Q: What does r2SCAN+rVV10 give for K3CeSn2Se6 (C2/m)?
A: The Drude plasma energy ħΩ_p is 1.44 eV, the RMS Fermi velocity is 1.95 ×10⁵ m/s, the product of electrical resistivity ρ and carrier mean free path λ is 49.0 ×10⁻¹⁶ Ω m², the minimum plasma energy ħω_p is 0.14 eV, the highest plasma frequency ωp in any direction is 1.77 eV and the ρλ product along the best axis is 32.4 ×10⁻¹⁶ Ω m².